DFT results

Within r2SCAN, near-interface V_O, SiO2 on the polar faces of GaN (6.1 Å into the amorphous SiO2 from interface 1, the Ga face, (0001), of GaN against SiO2, total charge 0, reaction: Si-Si + H2O → Si-OH + H-Si) (remark: one path at one site in one model; may include a change elsewhere in the stack; not checked against measurements) is found to have an initial-state energy, E_IS, with the lone neutral site and H2O in the gas phase as the energy zero of -0.20 eV, a transition-state energy relative to the isolated neutral site and gas-phase H2O of 0.75 eV and a final-state energy, E_FS, with the bare neutral site and H2O in the gas phase as the energy zero of -2.80 eV.
a regular Si-O bond near the interface of orthorhombic Hf0.5Zr0.5O2(100) on amorphous SiO2 (0.6 Å into the amorphous SiO2 from interface 1, total charge 0, reaction: among the atoms of Si-O + H2O, a step that breaks Hf-O, Hf-O and O-H and forms Hf-O and O-H) was studied in r²SCAN+rVV10 (remark: one path at one site in one model; not checked against measurements), where its initial-state energy, E_IS, with the lone neutral site and H2O in the gas phase as the energy zero equals -1.26 eV and its final-state energy, E_FS, with the bare neutral site and H2O in the gas phase as the energy zero equals 0.23 eV.
Within r2SCAN, a regular Si-N bond near the interface of nitrided SiO2 on 4H-SiC(11-20) (0.8 Å into the 4H-SiC from interface 1, total charge 0, reaction: among the atoms of Si-N + H2O, a step that breaks Si-O and O-H and forms Si-O, Si-O and N-H) (remark: one path at one site in one model; not checked against measurements) is found to have an initial-state energy, E_IS, with the lone neutral site and H2O in the gas phase as the energy zero of 0.01 eV and a final-state energy, E_FS, with the bare neutral site and H2O in the gas phase as the energy zero of 0.60 eV.
V_O near the SiO2/Si(001) interface, model 2 (1.4 Å into the amorphous SiO2 from interface 1, total charge 0, reaction: Si-Si + H2O → Si-OH + H-Si) was studied in r²SCAN+rVV10 (remark: one path at one site in one model; the reactants have a lower arrangement; not checked against measurements), where its initial-state energy, E_IS, with the lone neutral site and H2O in the gas phase as the energy zero equals -0.34 eV.
an O vacancy near the interface of SiO2 on Si0.75Ge0.25(001) strained to Si (0.1 Å into the amorphous SiO2 from interface 1, total charge 0, reaction: Si-Si + H2O → Si-OH + H-Si) was studied in HSE06 (remark: one path at one site in one model; not checked against measurements), where its initial-state energy, E_IS, with the lone neutral site and H2O in the gas phase as the energy zero equals 0.35 eV, its transition-state energy relative to the isolated neutral site and gas-phase H2O equals 1.85 eV and its final-state energy, E_FS, with the bare neutral site and H2O in the gas phase as the energy zero equals -0.83 eV.
regular Zn-O bond near the a-HfO2/a-InGaZnO4 interface (0.4 Å into the amorphous HfO2 from interface 1, total charge 0, reaction: Zn-O + H2O → Zn-OH + H-O) was studied in HSE06 (remark: one path at one site in one model; not checked against measurements), where its initial-state energy, E_IS, with the lone neutral site and H2O in the gas phase as the energy zero equals -0.39 eV, its transition-state energy relative to the isolated neutral site and gas-phase H2O equals 1.03 eV and its final-state energy, E_FS, with the bare neutral site and H2O in the gas phase as the energy zero equals -0.62 eV.
a regular Zn-O bond near the interface of amorphous HfO2 on amorphous InGa3Zn2O8 (0.3 Å into the amorphous HfO2 from interface 1, total charge 0, reaction: Zn-O + H2O → Zn-OH + H-O) was studied in RPBE (remark: one path at one site in one model; not checked against measurements), where its initial-state energy, E_IS, with the lone neutral site and H2O in the gas phase as the energy zero equals 0.87 eV, its transition-state energy relative to the isolated neutral site and gas-phase H2O equals 1.91 eV and its final-state energy, E_FS, with the bare neutral site and H2O in the gas phase as the energy zero equals 1.05 eV.
regular In-O bond near the a-Al2O3/a-InGaZnO4 interface (3.3 Å into the amorphous InGaZnO4 from interface 2, total charge 0, reaction: In-O + H2O → In-OH + H-O) was studied in r²SCAN+rVV10 (remark: one path at one site in one model; may include a change elsewhere in the stack; not checked against measurements), where its initial-state energy, E_IS, with the lone neutral site and H2O in the gas phase as the energy zero equals -0.68 eV and its transition-state energy relative to the isolated neutral site and gas-phase H2O equals -0.11 eV.
an O vacancy near the interface of monoclinic-phase HfO2(001) on an amorphous SiO2 layer (2.2 Å into the amorphous SiO2 from interface 1, total charge 0, reaction: Si-Si + H2O → Si-OH + H-Si) was studied in HSE06 (remark: one path at one site in one model; an end point may not be fully relaxed; not checked against measurements), where its initial-state energy, E_IS, with the lone neutral site and H2O in the gas phase as the energy zero equals -0.05 eV and its final-state energy, E_FS, with the bare neutral site and H2O in the gas phase as the energy zero equals -1.00 eV.
Within r²SCAN+rVV10, a normal Si-O bond near the amorphous SiO2/amorphous InGaZnO4 interface (model 2) (0.8 Å into the amorphous SiO2 from interface 2, total charge 0, reaction: Si-O + H2O → Si-OH + H-O) (remark: one path at one site in one model; an end point may not be fully relaxed; not checked against measurements) is found to have an initial-state energy, E_IS, with the lone neutral site and H2O in the gas phase as the energy zero of -0.51 eV.
near-interfacial oxygen vacancy in the Si4O5N2/Si(001) system (1.9 Å into the amorphous Si4O5N2 from interface 1, total charge 0, reaction: among the atoms of Si-Si + H2O, a step that breaks Si-Si and O-H and forms Si-H and Si-H) was studied in RPBE (remark: one path at one site in one model; not checked against measurements), where its initial-state energy, E_IS, with the lone neutral site and H2O in the gas phase as the energy zero equals 1.40 eV and its final-state energy, E_FS, with the bare neutral site and H2O in the gas phase as the energy zero equals 1.56 eV.
regular Zn-O bond near the a-HfO2/a-InGaZn4O7 interface (0.2 Å into the amorphous HfO2 from interface 1, total charge 0, reaction: among the atoms of Zn-O + H2O, a step that breaks O-Hf and O-H and forms Ga-O, Zn-O, Zn-O, O-Hf and O-H) was studied in r²SCAN+rVV10 (remark: one path at one site in one model; not checked against measurements), where its initial-state energy, E_IS, with the lone neutral site and H2O in the gas phase as the energy zero equals -0.57 eV.
the oxygen vacancy near the interface of a HfO2/SiO2 bilayer on (001)-oriented Si0.75Ge0.25 strained to the lattice parameter of Si (0.3 Å into the Si0.75Ge0.25 from interface 1, the upper (001) face of Si0.75Ge0.25 against SiO2, total charge 0, reaction: Si-Si + H2O → Si-OH + H-Si) was studied in RPBE (remark: one path at one site in one model; not checked against measurements), where its initial-state energy, E_IS, with the lone neutral site and H2O in the gas phase as the energy zero equals -0.96 eV, its transition-state energy relative to the isolated neutral site and gas-phase H2O equals 2.13 eV and its final-state energy, E_FS, with the bare neutral site and H2O in the gas phase as the energy zero equals 0.66 eV.
Within HSE06, regular Ga-O bond near the a-Al2O3/a-In3GaZn2O8 interface (0.4 Å into the amorphous Al2O3 from interface 1, total charge 0, reaction: Ga-O + H2O → Ga-OH + H-O) (remark: one path at one site in one model; not checked against measurements) is found to have an initial-state energy, E_IS, with the lone neutral site and H2O in the gas phase as the energy zero of 0.05 eV and a transition-state energy relative to the isolated neutral site and gas-phase H2O of 0.92 eV.